Computed values

crystal, symmetry, system, theory, remark, result, expt.
Co2Ir, P3m1, biaxially strained by -2% in the (0001) plane, PBE, -, calculated E_gap 0.00 eV, -
α-silicon nitride, -, "+1.5% shear, axes [1-100] and [0001]", PBE, -, CBM effective mass 0.70 m_0, "Si3N4 (amorphous): electron mass 0.5 m_e (film, approximate value)"
Au2CdCl6Mn, R3, -, PBE, doubtful: it includes the strain energy of another functional's geometry, formation enthalpy -0.65 eV/atom, -
CO6Si2, C2, -, PBEsol, -, mean atomic volume 10.3 Å³/atom, -
YSc3InN5, Imm2, -, r²SCAN, -, cell parameter a 3.272 angstrom; b-axis length 4.654 angstrom; length of lattice vector c 16.27 angstrom; density 5.480 g/cc; mean nearest-neighbour (NN) spacing 2.269 angstrom; minimum first-shell distance around N 2.213 angstrom, -
O3TaTl, Pbcm, -, PBEsol+U, -, calculated smallest direct gap 3.104 eV, -
Mo3Ta, R-3m, -, r²SCAN, -, formation enthalpy -0.10 eV/atom, -
BiBrGa2, P-6m2, -, optB88-vdW, -, mean atomic volume 32.1 Å³/atom, -
Pd2Au3Ag, C2/m, -, r²SCAN, -, D(E) averaged from about 0.2 eV below to about 0.2 eV above EF 0.314 states/eV per atom, -
KAsCO, R3m, -, LDA, -, calculated smallest direct gap 2.904 eV, -
Mg3SeTe2, Imm2, -, PBEsol, -, calculated smallest direct gap 2.101 eV, -
ordered Sn0.5Si0.5O2, F-43m, -, SevenNet-0 (machine-learned potential), -, mean atomic volume 22.8 Å³/atom, -
B2GaN2P, P3m1, -, LDA, -, mean atomic volume 9.5 Å³/atom, -
ordered SbTe0.5Se0.5, P3m1, biaxially strained by -1% in the (0001) plane, HSEsol, "doubtful: the step to a band edge, which was taken from another method's bands, may not hold here", calculated smallest direct gap 0.248 eV, -
ordered AgIn0.5Ga0.5S2, I-4, under uniaxial strain of -1.6% in the [001] direction, PBE+D3(BJ), -, "strain energy Es 0.414 meV per atom; uniaxial stress (+ tensile, − compressive) -0.387 GPa", -
CuAu-I ordered In0.5Ga0.5As, P-4m2, pressure: 3 GPa, PET-MAD-S 1.6 (machine-learned potential), -, mean atomic volume 24.4 Å³/atom, -